r2SCAN+rVV10 run on bare Co(0001), surface Co atom (bonded to H and 9 Co; level with the adsorbate-free surface's top heavy atom; one of 3 alike) beside reacted HI (split into I (on Co) and H (on Co)), coverage 1.19 per nm² (remark: other products may be lower) finished: bond distance R(Co–H) = 1.75 angstrom, shortest Co-Co bond distance = 2.42 angstrom, upper end of the Co–Co bond-length range = 2.48 angstrom